Computed values

Q: What does r2SCAN give for ZnLaNTe (P63mc)?
A: The ρ_calc is 6.22 g/cm³, the energy relative to competing phases is -25 meV/atom and the cohesive energy (E_coh) is 4.30 eV/atom.

Q: What does r²SCAN+rVV10 give for RbTlSe (rubidium thallium selenide) (P-43m)?
A: The ρ_calc is 5.93 g/cm³, the energy relative to competing phases is 69 meV/atom and the cohesive energy (E_coh) is 2.78 eV/atom.

Q: What does r2SCAN give for Ca2ZnGe3 (calcium zinc germanide) (P6/mmm)?
A: The ρ_calc is 4.55 g/cm³, the energy relative to competing phases is 72 meV/atom, the cohesive energy (E_coh) is 3.40 eV/atom and the Fermi-level density of states is 0.34 per eV per atom.

Q: What does rev-vdW-DF2 give for HgBrCl (Pnma)?
A: The ρ_calc is 5.87 g/cm³ and the energy relative to competing phases is 8 meV/atom.
Measurements on HgBrCl (phase not stated) find a density of 5.72 g/cm³.

Q: What does r²SCAN+rVV10 give for MnRhPdIn intermetallic (I-4m2)?
A: The ρ_calc is 10.19 g/cm³, the energy relative to competing phases is -8 meV/atom, the cohesive energy (E_coh) is 4.66 eV/atom and the Fermi-level density of states is 0.16 per eV per atom.

Task: estimate the r²SCAN+U result for Cs2FeVBr6 (cesium iron vanadium bromide) (Fm-3m).
Answer: ρ_calc 4.60 g/cm³ and energy relative to competing phases 68 meV/atom

Q: What does r2SCAN give for CuAu-ordered GaCuSe2?
A: The ρ_calc is 5.55 g/cm³ and the cohesive energy (E_coh) is 3.51 eV/atom.
As measured, GaCuSe2 (I-42d) has a cohesive energy of 3.456 eV per atom (heat of atomization). As measured, GaCuSe2 (chalcopyrite, I-42d) has a density of 5.57 g/cm³ (298 K).

Task: estimate the r2SCAN result for MoN (molybdenum nitride) (P-6m2).
Answer: ρ_calc 9.14 g/cm³, cohesive energy (E_coh) 5.70 eV/atom and Fermi-level density of states 0.45 per eV per atom
Experimentally, MoN (phase not stated) has a density of 9180 kg/m³.

Q: What does r2SCAN give for Mn3NaB2O9 (C2/m)?
A: The ρ_calc is 4.00 g/cm³, the energy relative to competing phases is 132 meV/atom, the cohesive energy (E_coh) is 5.37 eV/atom and the Fermi-level density of states is 0.19 per eV per atom.

Task: estimate the r2SCAN result for MnFe2Co (F-43m).
Answer: ρ_calc 7.81 g/cm³, cohesive energy (E_coh) 4.32 eV/atom and Fermi-level density of states 0.94 per eV per atom

Task: estimate the r2SCAN result for MgBaSiO4 (P63).
Answer: ρ_calc 3.98 g/cm³ and cohesive energy (E_coh) 5.98 eV/atom

Task: estimate the r²SCAN+U result for BaMnFe3O7 (barium manganese iron oxide) (P21/c).
Answer: ρ_calc 4.89 g/cm³

Q: What does r2SCAN give for CaCuSb (P63/mmc)?
A: The ρ_calc is 5.34 g/cm³, the energy relative to competing phases is -59 meV/atom, the cohesive energy (E_coh) is 3.63 eV/atom and the Fermi-level density of states is 0.02 per eV per atom.

Task: estimate the r2SCAN result for La2AgIn intermetallic (P4/mmm).
Answer: ρ_calc 7.08 g/cm³, energy relative to competing phases 19 meV/atom, cohesive energy (E_coh) 3.73 eV/atom and Fermi-level density of states 0.83 per eV per atom

Q: What does r2SCAN give for cubic MnTlCl3?
A: The ρ_calc is 4.85 g/cm³, the energy relative to competing phases is 8 meV/atom and the cohesive energy (E_coh) is 3.31 eV/atom.
As measured, MnTlCl3 (phase not stated) has a density of 4.76 g/cm³ (immersion in toluene).

Task: estimate the r2SCAN result for LiCuMoO4 (lithium copper molybdenum oxide) (I-4).
Answer: ρ_calc 4.07 g/cm³, energy relative to competing phases 61 meV/atom and cohesive energy (E_coh) 5.00 eV/atom